First-principles data

## SiC (space group P63mc), wurtzite structure, in shear on (0001) along [2-1-10], other stresses relaxed
r²SCAN results
strain along the plane normal under 1.4% shear: 0.0 %
strain along the plane normal under 3.5% shear: 0.0 %
strain along the plane normal under 7% shear: 0.1 %
strain along the plane normal under 10.5% shear: 0.2 %
strain along the plane normal under 14% shear: 0.2 %
strain along the plane normal under 17.5% shear: 0.3 %

## BN (space group P63/mmc), layered hexagonal structure, in shear on (10-10) along [-12-10], other stresses relaxed
r2SCAN+rVV10 results
remark: past the first instability in r2SCAN+rVV10
strain along the plane normal under 24.5% shear: 3.1 %
strain along the plane normal under 28% shear: 3.8 %
strain along the plane normal under 31.5% shear: 4.7 %
strain along the plane normal under 35% shear: 5.6 %
strain along the plane normal under 38.5% shear: 6.4 %
strain along the plane normal under 42% shear: 7.2 %

## InP (space group F-43m), ordered alloy with B on 1 of 8 In sites, neutral In7BP8 cell of symmetry F-43m, in shear on (111) along [11-2], other stresses relaxed
r²SCAN results
strain along the plane normal under 1.4% shear: 0.0 %
strain along the plane normal under 3.5% shear: 0.0 %
strain along the plane normal under 7% shear: 0.0 %
strain along the plane normal under 10.5% shear: 0.0 %
strain along the plane normal under 14% shear: 0.0 %
strain along the plane normal under 17.5% shear: -0.1 %

## MgAl2O4 (magnesium aluminium oxide) (space group Fd-3m), spinel structure, in shear on (111) along [1-10], other stresses relaxed
r²SCAN results
remark: past the first instability in r2SCAN
strain along the plane normal under 45.5% shear: 2.5 %

## TaN (tantalum(III) nitride) (space group P-62m), ε-phase structure, in shear on (01-10) along [2-1-10], other stresses relaxed
r²SCAN results
strain along the plane normal under 1.4% shear: 0.0 %
strain along the plane normal under 3.5% shear: 0.0 %
strain along the plane normal under 7% shear: 0.0 %
strain along the plane normal under 10.5% shear: 0.1 %
strain along the plane normal under 14% shear: 0.2 %
strain along the plane normal under 17.5% shear: 0.2 %